DFT results

Calculations on BeCdSn2SbAs3 [#8] ((001) biaxial strain, ε = -3.6%) with r2SCAN+D3(BJ) yield an energy relative to the unstrained cell of 20.22 meV/atom and a mean in-plane stress, positive in tension of -3.607 GPa.